Simulation summary

compound; space group; system; functional; remark; enthalpy relative to the Pnma phase [meV per atom]
orthorhombic PdSi; Pmmn; P = 1.5 GPa; GGA-PBE; doubtful: it includes the strain energy of another functional's geometry; 36.36